DFT results

r2SCAN+rVV10 predicts that a parallel-aligned MoSe₂ bilayer undergoing in-plane interlayer translation from AbA BcB to AbA CaC registry (out-of-plane pressure of 1 GPa, stacking labeled bottom to top, anions in uppercase) (remark: this method missed its lab check) has a width of a shear domain wall (Frenkel-Kontorova model) of 3.42 nm.
RPBE ΔSCF on r2SCAN+rVV10 geometries gives an N atom (bonded to 2 C and Hf; N-C 1.45 Å, N-Hf 2.14 Å) of intact adsorbed Hf(NMe2)4 on H/Ru(0001) (1 ML, fcc hollow) (coverage = 0.99/nm2) (remark: its lab check passed, but had no case like this; partly dissociated, with a bond stretched by over 18%; a bond of the surface opens) a core-level N 1s binding energy (from the Fermi level, calibrated to one measured line) of 397.26 eV.
r2SCAN+rVV10 gives a Cl atom (in Cl4Mo; bonded to Mo; one of 2 alike) of the adsorbed product of the step O-H* + MoCl5 → O-MoCl4* + HCl on (101) surface of α-cristobalite SiO₂ with a single-silanol density of 4.9 nm⁻² (coverage = 0.61/nm2) (remark: the product may have lower forms) a bond length Cl-Mo of 2.25 Å and a height above the adsorbate-free surface's top heavy atom of 2.4 Å.
rev-vdW-DF2 gives the band of the antisymmetric C-H stretch of CH3 bonded to N (the lower in wavenumber of 2 such; one mode per cell) at the reacting site after the step N-H* + Hf(NEtMe)4 → N-Hf(NEtMe)3* + HNEtMe on AlN(10-10) with 1 ML NH₂ atop surface Al and 1 ML H atop surface N (one per site) (in-plane cell area of 0.9 nm²) (remark: the product may have lower forms) a mean length of the stretching bonds of 1.111 Å.
r2SCAN+rVV10 on rev-vdW-DF2 geometries predicts that an ordered monolayer of the phosphonic acid C6H6F9O3P (R-PO(OH)2 → RPO3H* + H*, R = 1H,1H,2H,2H-perfluorohexyl, H* on a surface anion) on adsorbate-free α-Al₂O₃(0001) (coverage 3.41 molecules nm⁻², 2 per surface cell) (remark: not checked against measurements; protons moved, so the layer isn't quite the equation's product; includes a rearrangement of the surface) has a reaction energy per molecule (from the uncoated surface and the gas, negative if favourable) of -4.33 eV.
r2SCAN predicts that an O atom (bonded to 4 In; 2.97 Å from the defect) at an O vacancy (charge 0; the missing O was bonded to 3 In and 1 Zn; nearest metals Zn at 1.9 Å, In at 2.0 Å, In at 2.1 Å, In at 2.3 Å and In at 3.7 Å) in amorphous 4:1:1 indium-gallium-zinc oxide (remark: such values missed their lab check; a learned potential made the glass; it may ionize in a larger cell) has a quadrupole coupling C_Q of ¹⁷O of 1.98 MHz and a field-gradient asymmetry η of 0.54.
optB88-vdW//r2SCAN+rVV10 gives MoCl5 adsorbed on a full inhibitor layer of 1,2,4-triazole (bound by triazole → C2H2N3* + ½ H2; 5.6 per nm²), less one molecule per cell, on clean TiN(100) surface (A = 1.78 nm² per cell) (remark: not checked against measurements) a molecular adsorption energy (negative if bound) of -1.55 eV.
ωB97M-V/SMD//B3LYP-D4 gives Si–O bond cleavage in SiF₃-OSi(OH)F₂ (a cluster model of SiO₂) by HF₂⁻ in aqueous solution (with 3 extra explicit water molecules and 1 M etchant, via an associative route) (remark: this method missed its lab check) an electronic energy of the reactant complex relative to the separated reactants of -48.3 kJ/mol, an electronic energy of the first transition state relative to the separated reactants (Si-F forms and 2 H transfers) of -47.9 kJ/mol, an electronic energy of the first intermediate relative to the separated reactants (adduct) of -111.1 kJ/mol, an electronic energy of the second transition state relative to the separated reactants (Si-F forms and H transfer) of -102.1 kJ/mol, an electronic energy of the second intermediate relative to the separated reactants (adduct) of -136.5 kJ/mol and an electronic energy of the third transition state relative to the separated reactants (Si-O breaks and H transfer) of -119.9 kJ/mol.
HSE06 on r2SCAN geometries (VASP) predicts that substitutional Pb on the Si site at the I3 (T2) (0001) stacking fault in Si (P6₃/mmc) (0 charge state, referenced to the corresponding site in the bulk) (remark: not checked against measurements) has a site energy (1.2 Å from the fault's middle, in hexagonal stacking) of 0.004 eV and a site energy (2.0 Å from the fault's middle, in cubic stacking) of 0.063 eV.
rev-vdW-DF2 predicts that CH3C(O)O adsorbed on Rh(111) has a shortest bond from adsorbate O to surface Rh of 2.08 Å, a longest C-H bond length within the adsorbate of 1.10 Å, a C-C bond length within the adsorbate of 1.51 Å and a C-O bond length within the adsorbate of 1.27 Å.
scalar-relativistic PBE0 gives the Fe–Pd pair (neutral atoms, isolated) (CM-frame energies, classical scattering off the repulsive wall of the lowest electronic state found) (remark: not checked against measurements) a momentum-transfer cross section (at 100 eV) of 3.87 Å², a momentum-transfer cross section (at 300 eV) of 2.44 Å², a momentum-transfer cross section (at 1000 eV) of 1.38 Å² and a momentum-transfer cross section (at 3000 eV) of 0.745 Å².
r2SCAN+rVV10 gives MeCHO adsorbed on bare Cu(111) (coverage 1.14 per nm², intact) (remark: this method missed its lab check) an adsorption energy (negative if bound) of -0.51 eV.